| Formula | Symmetry | Method | me* (∥ ab) [mₑ] | c-axis electron effective mass [mₑ] |
|---|---|---|---|---|
| K2Pu(BO3)2 | R-3m | DFT (r2SCAN) | 3.8 | 13 |